TiWCo2Si4 (P2/m) by r2SCAN → density of states within about 0.4 eV of the Fermi level 0.506 states/eV per atom, spin polarisation near the Fermi level -4.19 %, largest spin moment on one atom 0.569 μB
Ge3 La2 Mg1 Ni4 (P-4m2) by HSE06 → density of states within about 0.4 eV of the Fermi level 0.491 states/eV per atom
Hg1 Sb2 (P-3m1), substitutional bismuth impurity at the antimony site, x_Bi = 8.33% by PBEsol → density of states within about 0.4 eV of the Fermi level 0.393 states/eV per atom
Ca1 Ni2 Zn3 (P6/mmm) by PBEsol → density of states within about 0.4 eV of the Fermi level 0.495 states/eV per atom
Rh3Si (I4/mcm), In substituting for Si, 1 in 8 by r2SCAN → density of states within about 0.4 eV of the Fermi level 0.829 states/eV per atom
La3 Lu1 Ni4 Sn2 (Amm2) by MS0 → density of states within about 0.4 eV of the Fermi level 0.669 states/eV per atom
Co3 Mo1 Si5 (I-4m2), neutral cobalt interstitial, 36 atoms per supercell by optPBE-vdW → density of states within about 0.4 eV of the Fermi level 0.272 states/eV per atom
Hf3 S3 Se7 Ta2 (P3m1), substitutional arsenic impurity at the sulfur site (site 2 of 3), substitution level 1/9 by HSE06+D3(BJ) → density of states within about 0.4 eV of the Fermi level 0.267 states/eV per atom
Cu1 La1 Ni4 (F-43m) by LDA → density of states within about 0.4 eV of the Fermi level 1.007 states/eV per atom
Ir1 V3 Zr2 (R-3m) by r²SCAN+SOC → density of states within about 0.4 eV of the Fermi level 0.782 states/eV per atom
Hf2 S5 Sn1 Te1 (P3m1), neutral vacant sulfur site (site 3 of 5), 36 atoms per supercell by r²SCAN+D3(BJ) → density of states within about 0.4 eV of the Fermi level 0.230 states/eV per atom
Ag1 Cs1 F3 (Cmmm), neutral vacant cesium site, 30 atoms per supercell by r2SCAN → density of states within about 0.4 eV of the Fermi level 0.244 states/eV per atom